RuCu<sub>2</sub> (Fm-3m, #225) | PET-OMat-S (machine-learned potential) | elastic constant C<sub>11</sub> 112.9 GPa | elastic constant C<sub>12</sub> 125.9 GPa | elastic constant C<sub>44</sub> -12.67 GPa
Co<sub>3</sub>NiPt<sub>4</sub> (Im-3m, #229) | PET-OMat-S (machine-learned potential) | volume 13.5 Å³ per atom
Cu<sub>2</sub>AsCl (P-6m2, #187), at p = 8 GPa | PBE+D3(BJ) | relative change in volume ΔV/V<sub>0</sub> -12.42 %
WPI, sheet, -3% biaxial strain in its plane | MACE-MPA-0 (machine-learned potential) (remark: without LO-TO splitting) | highest-frequency Γ mode without LO–TO splitting 271 cm^-1
ordered In<sub>0.5</sub>Ga<sub>0.5</sub>S<sub>0.5</sub>Te<sub>0.5</sub> (Pm, #6), +2.4% equibiaxial strain in (001), other strain components zero | AM05 | hole effective mass (harmonic mean over directions) 1.514 m₀
Ba<sub>2</sub>Fe<sub>2</sub>OS<sub>2</sub>F<sub>2</sub> (I4/mmm, #139) | DFT-PBEsol | near-Fermi-level density of states (DOS, window half-width ≈ 0.2 eV) 0.452 states/eV per atom | maximum spin magnetic moment on a single atom 3.295 μB
In2SeS (Pm), -2% uniaxial strain along [100] | PBE+D3(BJ) | energy relative to the unstrained structure 2.013 meV/atom | tension-positive uniaxial stress -1.137 GPa
KSrWNbO<sub>6</sub> (F-43m, #216) | SevenNet-l3i5 (machine-learned potential) | volume 13.5 Å³ per atom
ordered Sn<sub>0.5</sub>Ge<sub>0.25</sub>Si<sub>0.25</sub> (R3m, #160), at p = 1.5 GPa | PET-OMAD-S (machine-learned potential) | volume 26.9 Å³ per atom
magnesium germanium nitride (P3m1, #156), [1-100], [0001] shear strain component = +2.25% | DFT-PBE | lowest q = 0 optical phonon frequency ν<sub>opt</sub> (minus sign if imaginary) 157.0 cm^-1
SiCO<sub>4</sub> (C2, #5), at p = 2.5 GPa | PBE0@PBE | calculated electronic band gap 7.73 eV
titanium aluminide (P-6m2, #187) | DFT-r2SCAN | volume 16.5 Å³ per atom
ScLuO<sub>3</sub> (P3m1, #156) | GW (G₀W₀@PBE) (remark: doubtful) | calculated direct gap E<sub>g</sub>,dir 4.458 eV
RbBi<sub>2</sub> (Fd-3m, #227) | DFT-PBEsol | ΔH<sub>f</sub> -0.31 eV per atom
ordered W<sub>0.25</sub>Mo<sub>0.75</sub>Te<sub>2</sub> (Pmm2, #25) | rVV10 (remark: doubtful) | ΔH<sub>f</sub> -0.13 eV per atom
PbSnSSe (R3m), +1.6% biaxial strain in the (0001) plane | DFT (LDA) | energy relative to the unstrained structure 3.401 meV/atom | average in-plane stress (σ<sub>xx</sub> + σ<sub>yy</sub>)/2 (tensile > 0) 1.302 GPa